First-principles data

Task: estimate the PBEsol result for orthorhombic Al3CuPtTi (Amm2, no. 38) (at p = 3 GPa).
Answer: density of states N(E) averaged over approximately EF ± 0.2 eV 0.459 states/eV per atom

Task: estimate the PBE result for tetragonal RhTi ((110) plane strained biaxially by -3%).
Answer: density of states N(E) averaged over approximately EF ± 0.2 eV 1.261 states/eV per atom, mean carrier speed at the Fermi energy 3.500 10⁵ m/s, energy difference ΔE with respect to the unstrained lattice 21.35 meV atom⁻¹ and average in-plane stress (σxx + σyy)/2 (tensile > 0) -7.774 GPa

Q: What does revPBE give for rhombohedral Sn2Ag (R-3m, no. 166) (remark: doubtful: the k-mesh, or the interpolation on it, may be too coarse)?
A: The density of states N(E) averaged over approximately EF ± 0.2 eV is 0.410 states/eV per atom and the mean carrier speed at the Fermi energy is 11.26 10⁵ m/s.

Q: What does PW91 give for tetragonal Hg2SeTe (P4/mmm, no. 123)?
A: The density of states N(E) averaged over approximately EF ± 0.2 eV is 0.531 states/eV per atom and the mean carrier speed at the Fermi energy is 6.939 10⁵ m/s.

Task: estimate the PBE+D3(BJ) result for rhombohedral Bi3InTe3 (R3m, no. 160) (remark: doubtful: the average over energy may be far from the value at the Fermi level itself, and can even change the other way).
Answer: density of states N(E) averaged over approximately EF ± 0.2 eV 0.521 states/eV per atom

Task: estimate the PBEsol result for orthorhombic V2B3 (Cmcm, no. 63).
Answer: density of states N(E) averaged over approximately EF ± 0.2 eV 0.404 states/eV per atom

Q: What does r²SCAN give for monoclinic Nb3Ta2As5 (C2/m, no. 12)?
A: The density of states N(E) averaged over approximately EF ± 0.2 eV is 0.544 states/eV per atom.

Q: What does PBEsol give for cubic InTlNb6 (Pm-3, no. 200)?
A: The density of states N(E) averaged over approximately EF ± 0.2 eV is 1.503 states/eV per atom.

Q: What does LDA give for rhombohedral NbTaCN (R3m, no. 160) ([1-100], [0001] shear strain component = +6.75%)?
A: The density of states N(E) averaged over approximately EF ± 0.2 eV is 0.302 states/eV per atom and the mean carrier speed at the Fermi energy is 7.439 10⁵ m/s.

Q: What does vdW-DF-cx give for monoclinic Ti3VSi2Ge2 (Pm, no. 6)?
A: The density of states N(E) averaged over approximately EF ± 0.2 eV is 0.527 states/eV per atom.

Q: What does PBE give for a nanosheet of CuSr2O2I2 (remark: doubtful)?
A: The density of states N(E) averaged over approximately EF ± 0.2 eV is 0.136 states/eV per atom.

Task: estimate the PBE result for Nb2RuFe (P4/mmm).
Answer: density of states N(E) averaged over approximately EF ± 0.2 eV 0.836 states/eV per atom, mean carrier speed at the Fermi energy 3.203 10⁵ m/s, spin polarisation near the Fermi level 32.75 % and maximum site-projected spin moment 1.665 μ_B

Task: estimate the LAK result for rock-salt hafnium carbide.
Answer: density of states N(E) averaged over approximately EF ± 0.2 eV 0.108 states/eV per atom

Task: estimate the PBE result for Ag3Sb (Pmm2) (+1% biaxial strain in the (001) plane).
Answer: density of states N(E) averaged over approximately EF ± 0.2 eV 0.277 states/eV per atom

Task: estimate the PBE result for orthorhombic MnCrS2 (Imm2, no. 44).
Answer: density of states N(E) averaged over approximately EF ± 0.2 eV 0.559 states/eV per atom, spin polarisation near the Fermi level -1.62 % and maximum site-projected spin moment 3.678 μ_B

Task: estimate the LDA result for tetragonal Ru2Ge3 (I4/mmm, no. 139).
Answer: density of states N(E) averaged over approximately EF ± 0.2 eV 0.912 states/eV per atom, spin polarisation near the Fermi level 7.09 % and maximum site-projected spin moment 0.347 μ_B

Task: estimate the PBE result for rhombohedral Pb2Pt3TeS (R3m, no. 160) (remark: doubtful).
Answer: density of states N(E) averaged over approximately EF ± 0.2 eV 0.274 states/eV per atom

Q: What does PBE give for cubic Ru2PbSrO6 (Fm-3m, no. 225) (with the lattice vectors of SrCaRu2O6)?
A: The density of states N(E) averaged over approximately EF ± 0.2 eV is 0.455 states/eV per atom, the spin polarisation near the Fermi level is 7.10 % and the maximum site-projected spin moment is 0.930 μ_B.

Task: estimate the PBE result for orthorhombic nickel germanide ((010) plane strained biaxially by +0.8%).
Answer: density of states N(E) averaged over approximately EF ± 0.2 eV 0.304 states/eV per atom and average in-plane stress (σxx + σyy)/2 (tensile > 0) 1.222 GPa

Q: What does PW91 give for orthorhombic W2Ti (Fmmm, no. 69)?
A: The density of states N(E) averaged over approximately EF ± 0.2 eV is 0.982 states/eV per atom and the mean carrier speed at the Fermi energy is 4.674 10⁵ m/s.

Task: estimate the PBEsol result for antiperovskite GaCr3N (Pm-3m, no. 221).
Answer: density of states N(E) averaged over approximately EF ± 0.2 eV 0.982 states/eV per atom

Q: What does LAK give for Heusler InAg2La ((110) plane strained biaxially by +0.75%)?
A: The density of states N(E) averaged over approximately EF ± 0.2 eV is 0.338 states/eV per atom and the mean carrier speed at the Fermi energy is 6.678 10⁵ m/s.

Task: estimate the PBEsol result for α-tungsten monoboride (I4_1/amd, no. 141) ((001) plane strained biaxially by +0.8%).
Answer: density of states N(E) averaged over approximately EF ± 0.2 eV 0.299 states/eV per atom, energy difference ΔE with respect to the unstrained lattice 2.412 meV atom⁻¹ and average in-plane stress (σxx + σyy)/2 (tensile > 0) 4.911 GPa

Task: estimate the vdW-DF-C09 result for trigonal AlGa3N3P (P3m1, no. 156).
Answer: density of states N(E) averaged over approximately EF ± 0.2 eV 0.054 states/eV per atom

Q: What does PBE+D3(BJ) give for NaCl-type tin monophosphide?
A: The density of states N(E) averaged over approximately EF ± 0.2 eV is 0.318 states/eV per atom.

Task: estimate the PBEsol result for Sn (Pm-3m) (remark: doubtful).
Answer: density of states N(E) averaged over approximately EF ± 0.2 eV 0.568 states/eV per atom

Task: estimate the LDA result for tetragonal MnNa4N2S (P4/mmm, no. 123).
Answer: density of states N(E) averaged over approximately EF ± 0.2 eV 0.227 states/eV per atom

Task: estimate the r2SCAN+D4 result for cubic MgSr (Pm-3m, no. 221) (at p = 4 GPa).
Answer: density of states N(E) averaged over approximately EF ± 0.2 eV 0.771 states/eV per atom and mean carrier speed at the Fermi energy 5.156 10⁵ m/s

Q: What does PBE give for trigonal TaZr (P-3m1, no. 164)?
A: The density of states N(E) averaged over approximately EF ± 0.2 eV is 1.643 states/eV per atom and the mean carrier speed at the Fermi energy is 2.707 10⁵ m/s.

Q: What does r²SCAN give for tetragonal niobium monohydride (I4/mmm, no. 139) ((001) plane strained biaxially by -0.75%)?
A: The density of states N(E) averaged over approximately EF ± 0.2 eV is 0.446 states/eV per atom, the mean carrier speed at the Fermi energy is 5.320 10⁵ m/s, the energy difference ΔE with respect to the unstrained lattice is 1.252 meV atom⁻¹ and the average in-plane stress (σxx + σyy)/2 (tensile > 0) is -2.023 GPa.

Q: What does PBEsol give for hexagonal AuRbTe2 (P6_3/mmc, no. 194)?
A: The density of states N(E) averaged over approximately EF ± 0.2 eV is 1.018 states/eV per atom.

Q: What does PBE+D3(BJ) give for Ge2Si2C (R3m) (-2% biaxial strain in the (0001) plane)?
A: The density of states N(E) averaged over approximately EF ± 0.2 eV is 0.195 states/eV per atom.